Calculated properties

SrTaIr2Al (space group I-4m2); PBEsol; mean density of states in a window of roughly ±0.2 eV centred on E_F: 0.769 states/eV per atom; Voigt–Reuss–Hill shear modulus: 40.03 GPa; VRH Young's modulus: 109.5 GPa; elastic constant C11: 177.0 GPa; elastic constant C12: 114.8 GPa; elastic constant C13: 115.8 GPa
Hf₂Se₃Te (space group P3m1), -1.5% uniaxial strain along [1-100]; r2SCAN+D3(BJ); mean density of states in a window of roughly ±0.2 eV centred on E_F: 0.151 states/eV per atom; strain energy: 1.997 meV atom⁻¹; longitudinal stress in uniaxial tension (+) or compression (−): -1.604 GPa
NiCoZrHf (space group Amm2); LDA (VWN); mean density of states in a window of roughly ±0.2 eV centred on E_F: 0.810 states/eV per atom; ⟨v_F⟩: 3.004 10⁵ m/s
GaCoRuZr (space group F4̄3m); r²SCAN; mean density of states in a window of roughly ±0.2 eV centred on E_F: 0.100 states/eV per atom
AlCu₄Zr (space group F4̄3m); PBEsol; mean density of states in a window of roughly ±0.2 eV centred on E_F: 0.607 states/eV per atom; Voigt–Reuss–Hill shear modulus: 48.83 GPa; VRH Young's modulus: 132.2 GPa; elastic constant C11: 186.4 GPa; elastic constant C12: 133.4 GPa; elastic constant C44: 73.40 GPa
ZnTiZr (space group P4/nmm); PBEsol; mean density of states in a window of roughly ±0.2 eV centred on E_F: 1.033 states/eV per atom; Voigt–Reuss–Hill shear modulus: 39.61 GPa; VRH Young's modulus: 106.3 GPa; elastic constant C11: 144.7 GPa; elastic constant C12: 81.55 GPa; elastic constant C13: 105.0 GPa
CaVMnP2 (space group I-4m2); r2SCAN+SOC (remark: doubtful); mean density of states in a window of roughly ±0.2 eV centred on E_F: 0.470 states/eV per atom; highest spin moment of any atom: 3.061 μB; maximum absolute local orbital moment: 0.019 μB
Mg2PtSn (space group P4/mmm); PBEsol; mean density of states in a window of roughly ±0.2 eV centred on E_F: 0.391 states/eV per atom; intraband plasma frequency ω_p (isotropic average): 7.819 eV; in-plane Drude plasma frequency: 8.293 eV; c-axis unscreened plasma energy: 6.775 eV; directionally averaged resistivity–mean free path product: 9.443 10⁻¹⁶ Ω m²; ρλ figure of merit for basal-plane transport: 8.557 10⁻¹⁶ Ω m²
Zr₃La (space group P6̄m2); HISS+SOC; mean density of states in a window of roughly ±0.2 eV centred on E_F: 0.792 states/eV per atom; ⟨v_F⟩: 3.271 10⁵ m/s
MoV (space group Cmm2); HSE06; mean density of states in a window of roughly ±0.2 eV centred on E_F: 0.689 states/eV per atom
PtTi₂N (space group R3̄m); r2SCAN+SOC; mean density of states in a window of roughly ±0.2 eV centred on E_F: 0.546 states/eV per atom; ⟨v_F⟩: 3.563 10⁵ m/s
CuRhMg₄ (space group I422); r²SCAN; mean density of states in a window of roughly ±0.2 eV centred on E_F: 0.222 states/eV per atom